{"compound": "α-BiTaO4(010) on cubic MgAl2O4(111)", "method": "r2SCAN+rVV10 with HSE06 band edges", "valence band step from MgAl2O4 to BiTaO4 [eV]": 0.742, "conduction band step from MgAl2O4 to BiTaO4 [eV]": -2.31}
{"compound": "Im-3m Ta(110) on P63/mmc WS2(0001)", "method": "r2SCAN+rVV10", "shortest interfacial contact distance [Å]": 2.47, "interface dipole Δ [eV]": 0.427}
{"compound": "orthorhombic YFeO3(110) on TiO2(101) (P42/mnm)", "method": "r2SCAN+rVV10 with HSE06 band edges", "valence band step from TiO2 to YFeO3 [eV]": -0.741, "conduction band step from TiO2 to YFeO3 [eV]": -0.485}
{"compound": "F-43m ZnSe(110) on P213 OsSi(110)", "method": "r2SCAN+rVV10", "W_sep [J/m²]": 1.26, "shortest interfacial contact distance [Å]": 2.31, "interface dipole Δ [eV]": -0.531}